Computed values

[DFT (LDA)] YScAlN3 in Cm, +3% uniaxial strain along [010] (remark: doubtful: the gap is so narrow that the bands may be inverted): hole effective mass mh* harmonically averaged over directions = 0.415 m_e
[DFT (PBEsol)] In2GeSiO7 in Cm, #8, -1.5% equibiaxial strain in (001): hole effective mass mh* harmonically averaged over directions = 1.944 m_e, strain energy = 2.961 meV per atom, direction-averaged in-plane stress σip (positive for tension) = -2.358 GPa